First-principles data

Task: estimate the PET-OMat-S (machine-learned potential) result for NiCo₃ in P4/nmm, tetragonal (remark: without LO-TO splitting).
Answer: top zone-centre optical mode 266 cm-1

Q: What does PBEsol give for TiAl3-type Pd₃In (strained +1.2% in shear between [100] and [001])?
A: The average DOS within approximately ±0.2 eV of the Fermi level is 0.442 states/eV per atom, the average electron speed at the Fermi level is 5.908 10⁵ m/s, the total energy per atom referenced to zero strain is 0.636 meV/atom and the shear component of the stress tensor is 1.065 GPa.

Task: estimate the PBEsol result for sodium disulfide in Cmce, orthorhombic (strained +0.75% in shear between [100] and [010]) (remark: doubtful: it relaxed to a cell whose proportions differ from the given one's by over 8%).
Answer: calculated band gap E_g 1.7 eV

Q: What does WC give for antiperovskite Ba₃SnO ((001) plane strained biaxially by +3%)?
A: The total energy per atom referenced to zero strain is 14.61 meV/atom and the half-trace of the in-plane stress tensor (compression negative) is 2.373 GPa.